DFT results

We ran r2SCAN on a Ga atom (neighbours O at 1.81, 1.82 and 1.85 Å; nearest metal Zn at 3.05 Å; 1.92 Å from the defect) at an O vacancy (charge +1; the missing O was bonded to 2 Ga and 2 Zn; nearest metals Ga at 1.7 Å, Ga at 1.9 Å, Zn at 2.5 Å, Zn at 3.3 Å and Zn at 3.7 Å) in low-density a-InGaZnO4 model with ρ = 5.24 g·cm⁻³ (remark: not checked against measurements; a learned potential made the glass; this method's Ga and In couplings were 30 to 70% too small in two measured radicals; the isotropic part lacks core polarization; this form is never the stable one in HSE06) and found that its ⁶⁹Ga isotropic hyperfine coupling constant is 571 MHz, its principal value of A(⁶⁹Ga) with the smallest magnitude is 530 MHz, its ⁶⁹Ga hyperfine principal value (intermediate in magnitude) is 534 MHz and its ⁶⁹Ga hyperfine coupling Azz (largest-magnitude principal value) is 649 MHz.

We ran r2SCAN on a Ga atom (neighbours O at 1.87, 1.91, 1.96, 1.97 and 1.99 Å; nearest metal Ga at 2.87 Å; 6.83 Å from the defect) at an O vacancy holding two H (charge +1; as one H on metal and a hydroxyl; the missing O was bonded to 3 Ga; nearest metals Ga at 2.0 Å, Ga at 2.2 Å, Ga at 2.6 Å, Ga at 2.7 Å and Ga at 2.9 Å) in amorphous Ga2O3 (remark: not checked against measurements; a learned potential made the glass; this method's Ga and In couplings were 30 to 70% too small in two measured radicals; the isotropic part lacks core polarization; this form is never the stable one in HSE06) and found that its ⁶⁹Ga isotropic hyperfine coupling constant is 88.9 MHz, its principal value of A(⁶⁹Ga) with the smallest magnitude is 86.7 MHz, its ⁶⁹Ga hyperfine principal value (intermediate in magnitude) is 86.8 MHz and its ⁶⁹Ga hyperfine coupling Azz (largest-magnitude principal value) is 93.1 MHz.